Within MS1, Nb8Mo6IrRu [Fmmm] (remark: doubtful: it includes the strain energy of another functional's geometry) is found to have an energy of mixing from Nb4Mo3Ru and Nb4Mo3Ir in the Pmmm structure of -1.748 meV/atom.